Simulation summary

| crystal | space group | functional | 4d orbital population per Ag atom (occupied states) | EF-referenced center of mass of the occupied Ag 4d partial DOS [eV] | 3p orbital population per P atom (occupied states) | EF-referenced center of mass of the occupied P 3p partial DOS [eV] |
|---|---|---|---|---|---|---|
| AgNi4La2P3 | P-4m2, #115 | r2SCAN | 9.7 | -5.63 | 3.8 | -4.12 |